Calculated properties

CdZnSn2As4 (I-4), P = 3 GPa by WC → atomic volume 25 Å³/atom